Simulation summary

Q: What does GAM give for orthorhombic Ca8Mg5Zn (Cmmm) (remark: doubtful: it includes the strain energy of another functional's geometry)?
A: The energy of mixing from Ca4Mg3 and Ca4Zn3 in the I4/mmm structure is -2.428 meV/atom.